DFT results

Cu2MgS3SeSi in Cm, Mg-site Li by r2SCAN with HSE06 band edges => (-1/0) level relative to the valence band maximum 0.17 eV, (-1/0) level's depth below the conduction band minimum 2.52 eV
C16H6O8Pb2 in C2/m, H-site vacancy, crystallographic position 8j, x/a = 0.09, y/b = 0.38, z/c = 0.72 by r2SCAN+rVV10 with HSE06 band edges => (0/+1) level relative to the valence band maximum 1.55 eV, (0/+1) level's depth below the conduction band minimum 1.70 eV, (-1/0) level relative to the valence band maximum 2.47 eV, (-1/0) level's depth below the conduction band minimum 0.78 eV
alpha-Al2O3 in R-3c, C on Al's site next to Hf on Al's site by r2SCAN (remark: C_Al–Hf_Al(-2) has rearranged away from the named sites; C_Al–Hf_Al(-3) has rearranged away from the named sites; the host may rearrange around C_Al–Hf_Al(-3)) => (-3/-2) level relative to the valence band maximum 5.36 eV
As2CsSe3 in Pnma, Se-site F, crystallographic site 8d, x/a = 0.12, y/b = 0.51, z/c = 0.34 by r2SCAN+rVV10 with HSE06 band edges => (0/+1) level relative to the valence band maximum 1.30 eV, (0/+1) level's depth below the conduction band minimum 0.78 eV